{"compound": "ordered SrSi0.25Ge0.75", "space_group": "Pmm2, orthorhombic", "system": "Ga substitutional on Ge (site 1 of 3), substituted fraction x = 1/12", "method": "hybrid DFT (HSE06)", "substitutional energy [eV]": 0.15}
{"compound": "vanadyl molybdate", "space_group": "P4/n, tetragonal", "system": "W substitutional on Mo, substituted fraction x = 1/4", "method": "DFT (PBEsol)", "unit-cell parameter a [Å]": 6.592, "average bond length at the dopant site (4 nearest neighbors) [Å]": 1.779, "relative change in volume per atom [%]": 0.513}
{"compound": "Y5PtZn4", "space_group": "P4/mmm", "system": "(101) surface, 10.4 Å film", "method": "HSEsol", "near-Fermi-level density of states (DOS, window half-width ≈ 0.2 eV) [states/eV per atom]": 0.660}
{"compound": "WC-type hafnium monosulfide (11-20)", "space_group": "P-6m2, hexagonal", "system": "8.4 Å slab", "method": "DFT (r2SCAN)", "E_vac − EF [eV]": 3.61}